DFT results

Task: estimate the PBE result for FePtNi$_{6}$ (Fm$\bar{3}$m).
Answer: lattice constant a 7.210 Å, density 10.69 g/cm³, mean distance to the nearest neighbour 2.549 Å, shortest distance from Pt to its first shell of neighbours 2.549 Å and longest distance from Pt to its first shell of neighbours 2.549 Å